At the HSE06 at r²SCAN's lattice level, interstitial O in alpha-quartz SiO2 [P3221] (charge 0, C1 symmetry, local vibrational mode: the highest of 2, in a phonon gap) (remark: its lab check passed, but had no case like this) shows a harmonic frequency ω of 1076 cm^-1.
According to r²SCAN+rVV10, the band of the bend of OH bonded to two Hf (the highest in wavenumber of 4 such; one mode per cell) at the reacting site before the step (O)2HfCl2* + H2O → (O)2HfCl(OH)* + HCl (earlier: HfCl4 binds at O-H and loses Cl as HCl, then the grafted group loses Cl as HCl to another O-H) on hydroxylated m-HfO$_2$($\bar{1}$11) (2.3 terminal OH and 2.3 μ-OH per nm²) (in-plane cell area of 1.3 nm²) (remark: such values missed their lab check in r2SCAN+rVV10) has a harmonic frequency ω of 1050 cm^-1 and an ω$_{harm}$ (D in place of H) of 763 cm^-1.